Computed values

We ran hybrid DFT (HSE06) on Sc on Zr's site next to Ti on Zr's site in monoclinic ZrO2 (P21/c) (charge 0, spin 1/2, about C1 symmetry, nucleus: Zr with 7 O at 2.04 to 2.26 Å, 2.18 Å from the atom with the most spin) (remark: a lower, rearranged state exists; the isotropic part is numerically unsure by about 3 MHz; the isotropic part lacks core polarization) and found that its ⁹¹Zr Fermi contact term A_iso is 10.3 MHz.
We ran DD-PBE0 on HSE06 geometries on a Sc-on-Hf substitution in ordered Hf₀.₅Zr₀.₅O₂ (Pc, #7) (polar orthorhombic phase, Hf and Zr in alternate (001) planes, charge +1, spin 1, about C1 symmetry, nucleus: Zr with 7 O at 2.10 to 2.24 Å, 2.16 Å from the atom with the most spin) (remark: a lower, rearranged state exists; the isotropic part is numerically unsure by about 3 MHz; the isotropic part lacks core polarization) and found that its ⁹¹Zr Fermi contact term A_iso is 5.98 MHz.